crystal  symmetry  method  interband ε_2 at 0.5 eV  interband ε_2 at 0.75 eV  interband ε_2 at 1 eV  interband ε_2 at 1.25 eV  interband ε_2 at 1.5 eV  interband ε_2 at 2 eV
PdNbHf2  P4/mmm, #123  DFT-r2SCAN  62  60  42  36  24  22